First-principles data

formula	symmetry	system	functional	remark	result
tungsten	Im-3m	Mg_W at the 1/2⟨111⟩ screw dislocation, slip vector 1/2⟨111⟩, line sense along ⟨111⟩, one defect per 8.2 Å of dislocation length	PBEsol	-	bulk value of the shortest Mg bond length 2.77 Å; Löwdin atomic charge on Mg (bulk) 1.20 e
(0001)-oriented wurtzite Al0.67Sc0.33N between short-circuited carbon-terminated TiC(111) electrodes	-	8 cation planes across the film, ordered cation sublattice with zigzag chains of the minority species, film's in-plane lattice imposed on NaCl-type TiC, no domain walls	TASK on r2SCAN+rVV10 geometries	the same calculation in r2SCAN+rVV10 missed its lab check; the electrode is strained by up to 7.1%; an electrode reconstructed; an interface reacted; a band edge is near the Fermi level in r2SCAN+rVV10, so carriers may spill into the film; includes any change in the interface's bonding	n-type SBH difference between polarization states (away from minus toward the electrode) 1.69 eV
Al(N(CH3)2)2Cp adsorbed on Al-terminated Al3Ta(110)	-	-	rev-vdW-DF2	-	longest C-C bond length in the adsorbate 1.45 Å
beta-silicon nitride	-	Au_i, charge 0, spin 1/2, about C3h symmetry, nucleus: Si with 4 N at 1.73 Å, 6.06 Å from the atom with the most spin, mean of 6 alike	HSE06	the isotropic part lacks core polarization	A_iso(²⁹Si) -0.98 MHz; anisotropic ²⁹Si hyperfine constant b (A∥ = a + 2b) -0.05 MHz
H-passivated Si(100)-2×1 (one H on every dimer atom) after H-to-Cl exchange at an areal density of 1.7 nm⁻²	-	recoil ejection of Cl from the surface, topmost Cl, bonded to 1 surface Si atom, initial velocity along the outward normal, 1.18 nm² supercell, T = 0 K	r2SCAN	Bader's method divides the host's own bonds unreliably	mean partial charge from Bader analysis on the silicon attached to it before momentum transfer 0.62 e
bare (100)-oriented TiN surface	-	ordered monolayer of the thiol C2H6S (R-SH → RS* + ½ H2, R = ethyl), 1-molecule cell, 3.74 molecules/nm²	rev-vdW-DF2	this kind of calculation missed its lab check	molecular layer thickness, taken as the vertical distance from the uncoated surface's top atom to the layer's top atom, H not counted 3.7 Å
Ti on Si sites of the (131) twin boundary in the C54 polymorph of TiSi2	-	2.74 solute atoms per nm², axes named a < b < c	r2SCAN	-	minimum Ti-Si distance 2.51 Å; minimum Ti-Ti internuclear distance 2.81 Å; q_Bader(Ti solute) 1.15 e; change in grain boundary normal expansion with respect to the clean boundary 0.15 Å
adsorbate-free Ru (0001) facet	-	Cl atom (bonded to 3 Ru of the surface; one of 3 alike) of reacted GeCl4 (split into ClGe (on Ru) and 3 × Cl (on Ru)), at a coverage of 0.99/nm²	r2SCAN ΔSCF on r2SCAN+rVV10 geometries	not checked against measurements; other products may be lower	Cl 2p3/2 XPS chemical shift referenced to Cl bonded to Ge in the free GeCl4 molecule after addition of the adsorbate-free surface's work function -2.69 eV; initial-state component of the Cl 2p3/2 binding energy shift with respect to Cl bound to Ge in gaseous GeCl4, vacuum-referenced by adding the adsorbate-free surface's work function 0.45 eV; core-hole screening part of the Cl 2p3/2 CLS relative to Cl bonded to Ge in an isolated GeCl4 molecule, with the pre-adsorption surface work function added to the binding energy -3.14 eV